First-principles data

- CrRu2Sn [R-3m, no. 166]: LDA net spin moment 0.0 Bohr magnetons per atom
- HfTiPd2W2 [Imm2, no. 44], +2.25% axial strain along [010] at fixed cross-section: mBEEF electronic density of states near the Fermi level (within about 0.2 eV) 1.013 states/eV per atom, elastic strain energy 8.746 meV/atom, σ (uniaxial, tension positive) 7.015 GPa
- Ba2AlTaO6 [Fm-3m, no. 225]: mTASK (remark: doubtful) average electron effective mass 0.97 m_e
- Hf2SiO [P6_3/mmc, no. 194]: HSE06 bulk modulus 176 GPa
- Au2Ag [Immm, no. 71]: PET-OMAD-S (machine-learned potential) VRH shear modulus G 30.55 GPa, Young's modulus (Voigt–Reuss–Hill average) 85.40 GPa, VRH Poisson's ratio 0.398, longitudinal acoustic velocity (polycrystalline average) 3.306 km/s, transverse elastic wave velocity in the polycrystal 1.361 km/s, Debye temperature from elastic wave velocities 178.9 K
- ZrNbVN3 [P-3m1, no. 164]: r²SCAN formation enthalpy -1.4 eV/atom
- InGaAl2N3As [Cm]: PBEsol average volume per atom 14 A^3/atom
- rutile VO2, -1% [110] uniaxial strain: r²SCAN calculated VBM–CBM gap 0.0 eV; vs experiment: unstrained VO2 (monoclinic, P21/c): band gap 0.7 eV (low-temperature semiconducting phase)
- BaZnO2 [Cmcm], at 15 GPa: HSE06 calculated min. direct gap 4.279 eV
- Fe8B3C [P422]: PBEsol net spin moment 1.1 Bohr magnetons per atom
- Zr3CN2 [P-62m]: r²SCAN formation enthalpy -1.2 eV/atom
- A15 Mo3Si [Pm-3n, no. 223]: WC electronic density of states near the Fermi level (within about 0.2 eV) 0.496 states/eV per atom
- VNO2F6 [Cmmm, no. 65], under an applied pressure of 3 GPa: vdW-DF2 (remark: without LO-TO splitting) top zone-centre optical mode 2195 1/cm
- ScPt2Cu [I4/mmm]: HSE06 Debye temperature from elastic wave velocities 309.1 K
- InAl4P3As2 [I-4m2, no. 119]: LDA bulk modulus 79 GPa
- SrScPt2Ga2 [P-3m1, no. 164]: r²SCAN cell parameter a 4.394 angstrom, unit-cell parameter c 7.413 angstrom, ρ_calc 8.871 g/cm^3, average distance from each atom to its closest neighbor 2.741 angstrom